We ran r2SCAN meta-GGA on InAs (F-43m) (in tension along [110], other stresses relaxed) and found that its bond distance r_In–As (bond with the largest elongation, ε_tensile = 27.5%) is 2.892 Å.